DFT results

| crystal | space group | system | method | remark | result |
|---|---|---|---|---|---|
| Bi1 Sb1 Se1 Te2 | P21/m, #11 | 2D sheet, 1L | r2SCAN+D3(BJ) | - | cleavage energy 0.31 J/m² |
| RuCuAl4 | I422 | - | LDA | - | DOS within ~0.4 eV of EF 0.507 states/eV per atom |
| ordered Mg0.5Zn0.5Si0.5Ge0.5O3 | R3, #146 | neutral Ge antisite on the Mg site, 40-atom supercell, referenced to the pure elements | PBE+D3 | doubtful: it includes the strain energy of another functional's geometry | formation enthalpy 5.25 eV |
| ordered LiTa0.5Nb0.5O3 | R3, #146 | - | PBE | doubtful: it includes the strain energy of another functional's geometry | LiNbO3–LiTaO3 mixing energy (R-3 endmembers as reference) 0.992 meV/atom |
| ordered Ge0.4Si0.6 | C2/m, #12 | - | RPBE | doubtful: it includes the strain energy of another functional's geometry | ΔEf 0.05 eV per atom |
| WGeSi | I4mm | (110) surface, 4.6 Å film | PBEsol | - | DOS within ~0.2 eV of EF 0.883 states/eV per atom |
| Sb1 Se4 V1 | P2/m, #10 | - | PBE+D3(BJ) | - | net magnetic moment μ 0.10 Bohr magnetons per atom |
| Ni1 Pt1 Si1 | F-43m, #216 | (110) surface, film 7.7 angstroms in thickness | PBEsol | - | surface energy γ 1.77 J/m² |
| B4 N3 P1 | R-3m, #166 | 2D sheet, 5-layer | PBE+D3(BJ) | doubtful | ionization energy 5.76 eV |
| SnSiC2 | P3m1 | Ge substituting for Si (site 1 of 3), 1 in 9 | PBEsol | - | substitution energy E_sub 0.86 eV |
| PdNi | R-3m | (11-20) surface, 8.0 Å film | PBEsol | - | theoretical E_gap 0.00 eV |
| Ag2 Cd1 Li1 | Fm-3m, #225 | (110) surface, film 4.6 angstroms in thickness | r2SCAN+D4 | doubtful | DOS within ~0.2 eV of EF 0.352 states/eV per atom |
| Al1 Sb1 Se3 | P3m1, #156 | Ti on the Sb site, Ti doping level: 25% | HSEsol | doubtful | theoretical largest energy gap near the Fermi level 1.240 eV; total spin moment ms of the cell 1 Bohr magnetons; largest single-site spin moment (m_max) 0.871 Bohr magnetons |
| ordered Ge0.25Si0.75 | P3m1, #156 | - | r²SCAN | - | unit-cell parameter a 3.868 Å; lattice constant c 6.394 Å |
| ordered Cd0.5Zn0.5S0.5Se0.5 | P3m1, #156 | I on the S site, 1 in every 9 substituted | PBEsol | - | substitution energy E_sub 1.11 eV |
| Cs1 La1 S2 | R-3m, #166 | Cl on the S site, 1 in every 14 substituted | MACE-MPA-0 (machine-learned potential) | - | substitution energy E_sub -0.57 eV |
| double perovskite Ba2ScTaO6 | - | - | LDA | - | cell volume per atom 13.4 Å^3/atom |
| scheelite strontium tungstate | I41/a, #88 | (001) surface, film 8.9 angstroms in thickness | LDA | - | surface energy γ 0.68 J/m² |
| NaYO2 | R-3m | (11-20) surface, 3.4 Å film | HSE06@PBE | - | theoretical lowest direct bandgap 4.054 eV |
| ordered In0.25Ga0.75Se0.5S0.5 | P3m1, #156 | - | PBE0@PBE | - | theoretical largest energy gap near the Fermi level 2.393 eV; theoretical energy separation between the highest filled and lowest empty states 2.393 eV |
| Al2 N1 P1 | R-3m, #166 | C on the N site, 1 in every 7 substituted | r²SCAN | - | DOS within ~0.4 eV of EF 0.151 states/eV per atom |
| ordered Mg0.25Cd0.5Zn0.25S | P3m1, #156 | neutral missing S atom (next to 1 Cd and 3 Zn), 32-atom supercell, referenced to the pure elements | PBEsol | - | formation enthalpy 3.22 eV |
| Eu1 N2 Sn1 | P3m1, #156 | - | PBE | - | unit-cell parameter a 3.755 Å; lattice constant c 6.017 Å; ρ 6.749 g/cm^3; avg. NN distance rNN 2.172 Å; shortest interatomic distance 2.056 Å |
| In2 N1 P1 | P3m1, #156 | - | PBEsol | doubtful: it includes the strain energy of another functional's geometry | ΔEf 0.07 eV per atom |
| ordered W0.5Mo0.5O3 | P4cc, #103 | - | PBEsol | doubtful | conduction-band effective mass 0.24 m_0 |
| nickel monosilicide | - | (001) thin film, t ≈ 11 Å, outermost Ni atoms replaced with Pt | PBEsol | - | DOS within ~0.2 eV of EF 0.323 states/eV per atom |
| gallium(III) telluride | R-3m, #166 | - | PBEsol | - | cell volume per atom 25.5 Å^3/atom |
| Cd2 Mg9 O12 Zn1 | C2/m, #12 | - | PBE | - | theoretical E_gap 2.45 eV |
| ordered Na0.5Li0.5TaO3 | R3, #146 | neutral He at an interstitial site, 40-atom supercell, referenced to the pure elements | PET-OMat-S+D3(BJ) (machine-learned potential) | - | formation enthalpy 0.94 eV |
| rhombohedral Bi | R-3m | (11-20) surface, 9.1 Å film | LDA | doubtful | DOS within ~0.2 eV of EF 0.263 states/eV per atom |
| rhodium | - | (311) thin film, t ≈ 11 Å, outermost Rh atoms replaced with Ru | r²SCAN | - | electron work function 4.69 eV |
| Be3Ni | I4/mmm | (100) surface, 9.4 Å film | PBE | doubtful: it includes the strain energy of another functional's geometry | surface energy γ 2.33 J/m² |